Computed values

Crystal, Symmetry, System, Functional, Remark, Result
pseudomorphic Al0.25Ga0.75N on GaN(0001), -, Al atom (bonded to 3 N at 1.87 to 1.90 Å; 1.9 Å from the defect's centre; 6.2 Å into the Al0.25Ga0.75N from the interface at the N face (000-1) of GaN) at an N vacancy (charge 0; spin moment 1 μB; 6.1 Å into the Al0.25Ga0.75N from the interface at the Ga face (0001) of GaN) in a stack, PBEsol ΔSCF on HSE06 geometries, atoms' shifts narrowly missed their lab check; one small model of the interface; the alloy is an ordered stand-in; the frozen core made Al's shifts 12% off in test molecules, initial-state part of the Al 2p shift (relative to the same atom without the defect) 0.63 eV
the gas-phase addition MoO2(acac)2 + Si2H6 → Mo(SiH3O)2(acac)2, -, acac: acetylacetonate, ωB97X-D3(BJ), -, Hirshfeld charge on the Mo in the first reactant 0.93 e; Si-Si distance (reacting bond in the second reactant) 2.33 Å; Si-Si Mayer bond order (reacting bond in the second reactant) 0.95; Hirshfeld charge on the Si at the reaction site in the second reactant 0.2 e
silicon, #227, "interstitial beryllium atom at a 90° Shockley partial dislocation, Burgers vector 1/6⟨112⟩, line along ⟨110⟩, glide plane (111), core structure: glide set, with the double-period reconstruction, one defect per 15.4 Å of line", HSE06 on r²SCAN geometries, the same calculation in r2SCAN missed its lab check, "binding energy to the dislocation (positive if they attract, Fermi level 0.09 eV above the valence band) 0.56 eV; binding energy to the dislocation (positive if they attract, Fermi level 0.97 eV above the valence band) 0.98 eV"
interstitial Ag atom in Si-rich hydrogenated amorphous silicon nitride (a-SiN:H) containing 13 at.% H, -, "cell average, taking the minimum-energy configuration from each cell", PBEsol on r²SCAN geometries, not checked against measurements; the glass is a bond-switching model; an electronic state is unsure; charge or spin leaves the guest in some cells; inside a band, transition level above valence band (+2/+1) -0.55 eV
interstitial hydrogen near the interface of an Al2O3 layer on In-terminated InP(001), -, "0.3 Å into the InP from interface 2, the lower cation-terminated (001) face of InP against Al2O3, bonded to 1 O at charge +1, bonded to 1 O at charge -1", r²SCAN, "one site in one model; includes a wider rearrangement of the stack; the H stays a proton, with its electrons on the stack's own atoms; not converged with the cell's size; the same calculation in HSE06 missed its lab check", effective correlation energy U (charge 0) 0.21 eV
non-crystalline In–Ga–Zn oxide with [In]:[Ga]:[Zn] = 3:2:1, -, "In atom (neighbours O at 2.07, 2.12, 2.15 and 2.20 Å; nearest metal Ga at 2.94 Å; 1.98 Å from the defect) with the most spin in its sphere at an O vacancy with one H 2.8 Å away (charge 0; as H on metal; the missing O was bonded to 1 In, 1 Ga and 2 Zn; the metals nearest to the vacant site are Ga at 2.0 Å, In at 2.0 Å, Zn at 2.2 Å, Zn at 2.5 Å and In at 3.6 Å)", LAK on r²SCAN geometries, a learned potential made the glass; it may ionize in a larger cell; this form is never the stable one in HSE06, net s spin on the atom (in its PAW sphere) 0.068 electrons; net p spin on the atom (in its PAW sphere) 0.048 electrons; net d spin on the atom (in its PAW sphere) 0.007 electrons
zinc oxide, -, "silver replacing zinc paired with interstitial lithium, charge +1, spin 1/2, about Cs symmetry, nucleus: O with 3 Zn at 1.96 to 2.03 Å and 1 Ag at 2.04 Å, 2.04 Å from the atom with the most spin", PBEsol on HSE06 geometries, -, isotropic ¹⁷O hyperfine coupling a -8.33 MHz; axial ¹⁷O hyperfine coupling b (A∥ = a + 2b) -20.5 MHz; quadrupole coupling eQVzz/h of ¹⁷O -1.40 MHz; net spin on the atom (in its Voronoi cell) 0.127 electrons
diffusion of the Si vacancy along the coincidence interface of Si-terminated CoSi2(111) with Si-terminated 3C-SiC(111), -, "matched at 9:13 surface cells, rotated by 13.9°, SiC strained by 1.5% and 1.5%", RPBE, the same calculation in r2SCAN missed its lab check; an idealized interface, "migration barrier in the easiest direction minus the bulk's, plus the segregation energy -0.84 eV"
the reaction Sc(acac)3* → Sc(CH3C(O)CHC(CH2)O)(acac)2* + H* on Al/Sc-terminated Al3Sc(111) precovered with 10.3 Sc per nm², -, "2.03 nm² cell, acac: acetylacetonate", optB88-vdW//rev-vdW-DF2, the same calculation in rev-vdW-DF2 missed its lab check on clean surfaces' barriers; the surface itself rearranges, energy of the transition state relative to the gas-phase reactant -11.33 eV
"hydroxylated monoclinic HfO2(-111), with 2.3 terminal OH and 2.3 bridging OH per nm²", -, "surface O atom (bonded to 3 Hf, and to Ge of the adsorbate; 1.0 Å below the adsorbate-free surface's top heavy atom) beside intact adsorbed GeCl4, coverage 0.76 per nm²", HSE06 ΔSCF on r²SCAN+rVV10 geometries, "its lab check passed, but had no case like this; at best metastable, as a reacted form is lower", "core-level O 1s binding energy (from the vacuum level of the adsorbate-free surface, calibrated to one measured line) 535.58 eV; core-level O 1s binding-energy shift (relative to the substrate's own line) 0.38 eV"
non-crystalline In–Ga–Zn oxide with [In]:[Ga]:[Zn] = 1:4:1, -, "O atom (bonded to 1 In and 3 Zn at 1.95 to 2.12 Å), pristine, quenched model 4", r²SCAN with semicore states, such values missed their lab check; a learned potential made the glass, quadrupole coupling C_Q of ¹⁷O 2.11 MHz
alpha-quartz silica, #154, "carbon replacing oxygen paired with fluorine replacing oxygen, total magnetization (μB): 1 for q = +2, 0 for q = +1, metastable minimum for q = +1", r²SCAN + one-dimensional multiphonon theory with HSE06 coupling, "one charge is never the lowest (negative U); a lower electronic state was found; the pair isn't bound at some charges; one vibration describes it poorly; other routes probably dominate; such values missed their lab check badly, and real capture can be far faster", direct multiphonon capture cross-section at 300 K (electron capture at charge +2) 7.5e-23 cm²
Zn at the coincidence interface of Ru(0001) with two sheets of graphene, -, "one solute atom per 0.82 nm², matched at 13:16 surface cells, rotated by 13.9°, graphene strained by -1% and -1%", r²SCAN+rVV10, "not checked against measurements; an idealized interface, with no sites tried inside the graphene", free-surface segregation energy from a substitutional site in bulk Ru (negative if bound) (solute on the graphene fracture surface) 0.96 eV
[Cu(C3H4N2)2(OH)(H2O)2]⁺ in aqueous solution, -, "square pyramidal, doublet, ligand bound by 2 ring N, protonated at ring N ×2; ligand, in any protonation state: imidazole", ωB97M-V/SMD//B3LYP-D4 with no outer waters, -, intrinsic atomic orbital charge on Cu 1.36 e; mean intrinsic atomic orbital charge per imidazole ligand 0.15 e; mean intrinsic atomic orbital charge per water ligand 0.06 e; intrinsic atomic orbital charge on the hydroxide ligand -0.78 e; intrinsic atomic orbital charge on the most positive H 0.431 e; spin population on Cu 0.71
polar orthorhombic (Pca21) HfO2 with La on 6.25% of the cation sites and compensating vacancies on 1.56% of the O sites, -, "clamped to the polar phase's (111) plane at -2% biaxial strain, in its own lowest orientation, one quasi-random Hf30La2O63 cell", GGA-PBEsol, not checked against measurements, shortest edge of the pseudocubic cell 5.030 Å; middle edge of the pseudocubic cell 5.066 Å; longest edge of the pseudocubic cell 5.216 Å
substitutional Pt on the Ru site in amorphous Ru72B28, -, mean of the per-site values, PBEsol on r²SCAN geometries, not checked against measurements; a learned potential made the glass; some hops differ from the host atom's; sites were chosen for an easy hop of the host's atom, binding energy to a neighbouring Ru vacancy (positive if they attract) 0.30 eV
reaction Al(iPr-amd)I* → AlI* + iPr-amd* on Al-terminated Ni2Al3(10-11), -, "iPr-amd: N,N'-diisopropylacetamidinate", harmonic transition-state theory on r²SCAN+rVV10//rev-vdW-DF2, the same calculation in rev-vdW-DF2 missed its lab check on barriers, "log10 of the forward rate constant in s⁻¹ (200 °C) -4.9; log10 of the forward rate constant in s⁻¹ (300 °C) -1.7; log10 of the forward rate constant in s⁻¹ (400 °C) 0.6; log10 of the backward rate constant in s⁻¹ (300 °C, per site at unit coverages) -4.4"
SiI3CH2CHCH2 adsorbed on CoSi2(110) exposing both Co and Si atoms, -, -, detailed balance with unit sticking on r²SCAN+rVV10//rev-vdW-DF2, the same calculation in rev-vdW-DF2 missed its lab check on binding energies, log10 of the desorption rate constant in s⁻¹ (200 °C) -0.3; log10 of the desorption rate constant in s⁻¹ (300 °C) 3.3; log10 of the desorption rate constant in s⁻¹ (400 °C) 5.8
iridium oxide, #136, "interstitial carbon, lowest-energy site, kick-out configuration with C on the O site, C coordinated by 1 O, host O displaced from lattice sites", r²SCAN, -, Bader charge of C 0.54 e; Bader volume of C 6.9 Å³
gallium arsenide, -, "vacancy-mediated iron diffusion on the gallium sublattice, path: the lowest for long-range travel, charge -3", DD-r²SCAN, the same calculation in r2SCAN missed its lab check, lowest principal value of the saddle's elastic dipole less the ground state's orientation average (positive if it expands the crystal) -3.4 eV; middle principal value of the saddle's elastic dipole less the ground state's orientation average (positive if it expands the crystal) -2.2 eV; highest principal value of the saddle's elastic dipole less the ground state's orientation average (positive if it expands the crystal) 4.7 eV
alpha-alumina, #167, "fluorine replacing oxygen paired with yttrium replacing aluminum, ground-state structure at each charge state q", HSE, its two charges lie on unlike sites or axes; not checked against measurements, transition level above valence band (+1/-1) 7.01 eV; pressure coefficient of the transition level's height above the valence band (+1/-1) 14 meV/GPa; pressure coefficient of the transition level's depth below the conduction band (+1/-1) 37 meV/GPa
reaction CH3OH* → CH3* + OH* on Ru(0001) precovered with 1.9 chd per nm², -, "1.59 nm² cell, chd: 1,3-cyclohexadiene", RPBE//rev-vdW-DF2, "a structure isn't fully relaxed; the reactant is unbound in this method, so this means little", activation barrier from the adsorbed reactant 1.48 eV
O-site F in amorphous In-Ga mixed oxide ([In]:[Ga] = 3:1), -, "on a fourfold-coordinated O site with Ga (1.89, 1.98 Å) and In (2.15, 2.45 Å) neighbors in the defect-free host", HISS, a learned potential made the glass; not checked against measurements; one site in one model; includes a lasting rearrangement of the glass, "Fermi level, counted upwards from the conduction band minimum, at which the ion takes two electrons and parts into a neutral O vacancy and a distant ion (charge +1) 0.66 eV"
homogeneous gas reaction in which GaF3 and SiH(CH3)3 swap ligands to yield GaHF2 and SiF(CH3)3, -, -, PBE0-D3(BJ)//ωB97X-D3(BJ), not checked against measurements, reaction enthalpy at 298 K -99.2 kJ/mol